compound & space group & functional & shear modulus [GPa] & Young's modulus [GPa] & Poisson ratio & density [g/cm³] & hydrostatic bulk modulus [GPa] & universal anisotropy index \\
\hline
Mn3Ni & Fm-3m & r²SCAN & 48.7 & 128 & 0.31 & 6.99 & 111 & 6.1 \\
C$_{12}$H$_8$O$_4$ & P-1 & r2SCAN+rVV10 & 11.8 & 30.9 & 0.31 & 1.65 & 14.9 & 37 \\